Calculated properties

Within r²SCAN+rVV10, the reaction Hf(OtBu)4 → C16H35HfO4* + H* (by C-H scission; Hf(OtBu)4 = tetrakis(tert-butoxo)hafnium) at a full inhibitor layer of butanethiol (bound by BuSH → C4H9* + S* + ½ H2; 2.7 per nm²) on clean (110) facet of W (simulation cell cross-section 1.48 nm²) (remark: an unconfirmed saddle; the inhibitors move aside, over an unknown barrier) is found to have a transition-state C–H distance (reacting atoms) of 1.68 Å, a transition-state H–W distance (reacting atoms) of 1.84 Å and a transition-state C–W distance (reacting atoms) of 2.41 Å.

Within r²SCAN+rVV10, the reaction Ru(chd)(CO)3 → C9H7O3Ru* + H* (by C-H scission; Ru(chd)(CO)3 = tricarbonyl(1,3-cyclohexadiene)ruthenium) at a full inhibitor layer of butanal (bound by butanal → C4H7O* + ½ H2; 3.8 per nm²) on bare Ru(0001) (1.57 nm² cell) (remark: the inhibitors move aside, over an unknown barrier) is found to have a transition-state C–H distance (reacting atoms) of 1.68 Å, a transition-state H–Ru distance (reacting atoms) of 2.13 Å and a transition-state C–Ru distance (reacting atoms) of 3.23 Å.

The reaction Mo(C6H6)2 → C12H11Mo* + H* (by C-H scission) at a full inhibitor layer of (dimethylamino)trimethylsilane (bound by SiMe3(NMe2) → SiC5H14N* + ½ H2; 2.0 per nm²) on clean (110) facet of Mo (simulation cell cross-section 1.54 nm²) was studied in r²SCAN+rVV10 (remark: an unconfirmed saddle; the inhibitors move aside, over an unknown barrier), where its transition-state C–H distance (reacting atoms) equals 1.49 Å, its transition-state H–Mo distance (reacting atoms) equals 1.83 Å and its transition-state C–Mo distance (reacting atoms) equals 2.19 Å.

Within r²SCAN+rVV10, the reaction Ru(EtCp)2 → C14H17Ru* + H* (by C-H scission; Ru(EtCp)2 = bis(ethylcyclopentadienyl)ruthenium) at a full inhibitor layer of 2,2,6,6-tetramethyl-3,5-heptanedione (enol) (bound by Hthd → C11H19O2* + ½ H2; 1.3 per nm²), less one molecule per cell, on bare Cu(111) (1.48 nm² cell) (remark: an unconfirmed saddle; the inhibitors move aside, over an unknown barrier) is found to have a transition-state C–H distance (reacting atoms) of 1.68 Å, a transition-state H–Cu distance (reacting atoms) of 1.66 Å and a transition-state C–Cu distance (reacting atoms) of 2.06 Å.